Simulation summary

formula & system & functional & remark & average length of the stretching bonds [Å] \\
\hline
(101) surface of α-cristobalite SiO$_2$ with 4.9 Q³ silanols/nm² & band of the Hf-O stretch of OH bonded to Hf (the 3rd highest in wavenumber of 3 such; one mode per cell) at the reacting site after the step O-Hf(C5H5)(OH)2* + H2O → O-Hf(OH)3* + CpH (earlier: HfCp(NMe2)3 binds at O-H and loses NMe2 as HNMe2, then H2O replaces the grafted group's NMe2 with OH, releasing HNMe2 (twice)), 1.6 nm² surface cell & PBEsol & the product may have lower forms & 2.007 \\